Computed values

The (11-20) face of SrCuSb (#194) (t_film = 6.7 Å) was studied in PBEsol, where its VBM depth below vacuum equals 3.9 eV.